First-principles data

Q: What does r2SCAN+rVV10 give for BaGeSe3 in Cmce?
A: The rms displacement at 298 K (Se, a) is 0.118 Å, the rms displacement at 298 K (Se, b) is 0.128 Å and the rms displacement at 298 K (Se, c) is 0.129 Å.

Q: What does r2SCAN meta-GGA give for ordered Mg0.25Hg0.25Zn0.5S in I-42m?
A: The rms displacement at 298 K (Mg, c) is 0.105 Å, the rms displacement at 298 K (Mg, perpendicular to c) is 0.112 Å, the rms displacement at 298 K (Hg, c) is 0.130 Å, the rms displacement at 298 K (Hg, perpendicular to c) is 0.144 Å, the rms displacement at 298 K (Zn, c) is 0.111 Å and the rms displacement at 298 K (Zn, perpendicular to c) is 0.112 Å.